formula & system & theory & remark & result \\
\hline
amorphous ternary oxide containing indium and zinc in a mole ratio of 1 to 2 & Zn atom (bonded to 4 O; 2.50 Å from the defect) at interstitial H (charge -1; as a hydroxyl; nearest metals Zn at 2.4 Å, Zn at 2.5 Å, Zn at 2.5 Å, Zn at 2.5 Å and In at 3.1 Å) & HSE06 on r2SCAN geometries & such values missed their lab check; a learned potential made the glass; it may ionize in a larger cell; metals trap two of the electrons, and in HSE06 such forms are almost never as stable as charge +1; includes a lasting rearrangement of the glass & ⁶⁷Zn quadrupolar coupling constant C_Q 21.2 MHz \\
amorphous ternary oxide containing indium and zinc in a mole ratio of 2 to 1 & Zn atom (bonded to 4 O at 1.94 to 2.04 Å), defect-free, melt-quenched sample 4 & HSE06 on r2SCAN geometries & such values missed their lab check; a learned potential made the glass & ⁶⁷Zn quadrupolar coupling constant C_Q 23.1 MHz \\
amorphous In-Ga-Zn oxide (In:Ga:Zn = 1:1:2) & Zn atom (bonded to 4 O; 3.40 Å from the defect) at an O vacancy with one H 2.1 Å away (charge -1; as H on metal; the missing O was bonded to 1 Ga and 3 Zn; the metals nearest to the vacant site are Ga at 1.5 Å, Zn at 1.7 Å, Zn at 1.8 Å, Zn at 2.0 Å and Zn at 3.3 Å) & HSE06 on r2SCAN geometries & such values missed their lab check; a learned potential made the glass; it may ionize in a larger cell; metals trap two of the electrons, and in HSE06 such forms are almost never as stable as charge +1 & ⁶⁷Zn quadrupolar coupling constant C_Q -31.0 MHz \\
non-crystalline In–Ga–Zn oxide with [In]:[Ga]:[Zn] = 1:3:6 & Zn atom (bonded to 4 O; 2.81 Å from the defect) at an O vacancy holding one H (charge +1; as H on metal; the missing O was bonded to 4 Zn; nearest metals Zn at 1.8 Å, Zn at 2.1 Å, Zn at 2.7 Å, Zn at 2.8 Å and Ga at 3.5 Å) & r²SCAN & such values missed their lab check; a learned potential made the glass & ⁶⁷Zn quadrupolar coupling constant C_Q 39.1 MHz; electric-field-gradient (EFG) asymmetry η 0.22 \\
amorphous In-Zn oxide (In:Zn = 1:3) & Zn atom (bonded to 4 O; 3.42 Å from the defect) at an O vacancy holding two H (charge +2; as one H on metal and a hydroxyl; the missing O was bonded to 1 In and 3 Zn; nearest metals In at 1.9 Å, Zn at 2.2 Å, Zn at 2.2 Å, Zn at 2.3 Å and In at 3.3 Å) & LAK on r2SCAN geometries & such values missed their lab check; a learned potential made the glass & ⁶⁷Zn quadrupolar coupling constant C_Q 15.6 MHz \\
amorphous ternary oxide containing gallium and zinc in a mole ratio of 1 to 5 & Zn atom (bonded to 4 O; 3.83 Å from the defect) at interstitial H (charge -1; as H on metal; nearest metals Zn at 1.7 Å, Zn at 1.8 Å, Zn at 2.8 Å, Zn at 3.3 Å and Zn at 3.4 Å) & HSE06 on r2SCAN geometries & such values missed their lab check; a learned potential made the glass; usually not the lowest form at this charge; the sign means little, as η is near 1 & ⁶⁷Zn quadrupolar coupling constant C_Q -26.9 MHz \\
amorphous ternary oxide containing indium and zinc in a mole ratio of 1 to 5 & Zn atom (bonded to 4 O; 3.00 Å from the defect) at interstitial H (charge -1; as H on metal; nearest metals Zn at 1.6 Å, Zn at 1.9 Å, Zn at 2.1 Å, Zn at 3.0 Å and Zn at 3.1 Å) & LAK on r2SCAN geometries & such values missed their lab check; a learned potential made the glass; usually not the lowest form at this charge; the sign means little, as η is near 1 & ⁶⁷Zn quadrupolar coupling constant C_Q -11.5 MHz \\
non-crystalline In–Ga–Zn oxide with [In]:[Ga]:[Zn] = 5:1:6 & Zn atom (bonded to 4 O; 3.81 Å from the defect) at interstitial H (charge -1; as a hydroxyl; nearest metals In at 2.7 Å, Zn at 2.7 Å, Ga at 2.8 Å, Zn at 2.8 Å and Zn at 3.3 Å) & LAK on r2SCAN geometries & such values missed their lab check; a learned potential made the glass; it may ionize in a larger cell; metals trap two of the electrons, and in HSE06 such forms are almost never as stable as charge +1 & ⁶⁷Zn quadrupolar coupling constant C_Q 16.5 MHz \\
non-crystalline In–Ga–Zn oxide with [In]:[Ga]:[Zn] = 3:1:2 & Zn atom (bonded to 4 O; 3.90 Å from the defect) at an O vacancy (charge +2; the missing O was bonded to 4 In; nearest metals In at 2.3 Å, In at 2.4 Å, In at 2.5 Å, In at 2.6 Å and Ga at 3.5 Å) & HSE06 on r2SCAN geometries & such values missed their lab check; a learned potential made the glass & ⁶⁷Zn quadrupolar coupling constant C_Q -18.8 MHz \\
amorphous ternary oxide containing gallium and zinc in a mole ratio of 1 to 2 & Zn atom (bonded to 4 O; 2.89 Å from the defect) at interstitial H (charge -1; as H on metal; nearest metals Zn at 1.6 Å, Zn at 2.0 Å, Zn at 2.7 Å, Zn at 2.9 Å and Zn at 3.0 Å) & HSE06 on r2SCAN geometries & such values missed their lab check; a learned potential made the glass; usually not the lowest form at this charge; includes a lasting rearrangement of the glass & ⁶⁷Zn quadrupolar coupling constant C_Q 23.7 MHz \\
non-crystalline In–Ga–Zn oxide with [In]:[Ga]:[Zn] = 2:1:3 & Zn atom (bonded to 3 O; to 4 O without the defect; 1.66 Å from the defect) at an O vacancy holding one H (charge -1; as H on metal; the missing O was bonded to 1 In, 1 Ga and 1 Zn; nearest metals Zn at 1.7 Å, Ga at 1.7 Å, In at 2.3 Å, In at 2.8 Å and Zn at 3.2 Å) & HSE06 on r2SCAN geometries & such values missed their lab check; a learned potential made the glass; it may ionize in a larger cell; metals trap two of the electrons, and in HSE06 such forms are almost never as stable as charge +1; the sign means little, as η is near 1 & ⁶⁷Zn quadrupolar coupling constant C_Q 11.6 MHz \\
amorphous Ga-Zn oxide (Ga:Zn = 2:1) & Zn atom (bonded to 4 O; 2.40 Å from the defect) at interstitial H (charge +1; as a hydroxyl; nearest metals Zn at 2.4 Å, Ga at 2.4 Å, Ga at 2.6 Å, Zn at 2.6 Å and Ga at 2.8 Å) & LAK on r2SCAN geometries & such values missed their lab check; a learned potential made the glass; includes a lasting rearrangement of the glass & ⁶⁷Zn quadrupolar coupling constant C_Q 15.3 MHz \\